| Compound | Case | Theory | Remark | Result |
|---|---|---|---|---|
| interstitial O near the amorphous-SiO2-on-amorphous-InGaZnO4 interface (model 2) | 4.0 Å into the amorphous InGaZnO4 from interface 2, bonded to 2 In + 1 Zn at charge +2, bonded to 2 In + 1 Zn at charge -2 | HISS | one site in one model; the defect moves or rebonds away from this site; the same calculation in HSE06 missed its lab check | U_eff = E(q+1) + E(q−1) − 2E(q) at q = +1 0.76 eV |
| amorphous SiO2 with 4.1 OH per nm² | band of the antisymmetric Si-O stretch of O bonded to two Si (one mode per cell) at the reacting site before the step O-H* + O-SiH3* → (O)2SiH2* + H2 (earlier: SiH3(NiPr2) binds at O-H and loses NiPr2 as HNiPr2), 1.5 nm² cell | PBEsol | one small patch, and a learned potential made the glass | bond length averaged over the stretching bonds 1.652 Å |
| added tungsten atom in amorphous SiO2 of normal density made by bond switching | Fermi level at mid-gap | r2SCAN+rVV10 on r2SCAN geometries | not checked against measurements; the glass is a bond-switching model; no lower charge was tried | thermodynamically stable charge state 0.00 e |
| outward diffusion of Si at the Al-terminated Al3Ti(110) surface | 1.4 Si atoms/nm², from its most stable site 2.15 to 5 Å deep to that up to 2.15 Å deep | BEEF-vdW on rescaled rev-vdW-DF2 geometries | not checked against measurements; metastable, as a structure with a displaced host atom lies over 1 eV lower; the saddle leads to a state with a displaced host atom; not the effective barrier, as the route passes a lower minimum that would trap the atom | energy of the saddle point relative to the starting site, without zero-point energy 0.88 eV |